DFT results

Formula  Symmetry  System  Functional  Remark  Separation of the zirconium–nitrogen neighbours most extended by the load at 37.5% applied tensile strain [angstrom]  Separation of the zirconium–nitrogen neighbours most extended by the load at 40% applied tensile strain [angstrom]  Separation of the zirconium–nitrogen neighbours most extended by the load at 42.5% applied tensile strain [angstrom]  Separation of the zirconium–nitrogen neighbours most extended by the load at 45% applied tensile strain [angstrom]  Separation of the zirconium–nitrogen neighbours most extended by the load at 47.5% applied tensile strain [angstrom]
ZrN (zirconium nitride)  Fm-3m, cubic  under a constant hydrostatic pressure of 8 GPa, in tension along [111], other stresses relaxed, stress and strain counted from the hydrostatic state  r²SCAN  past the first instability in r2SCAN  2.520  2.542  2.562  2.583  2.601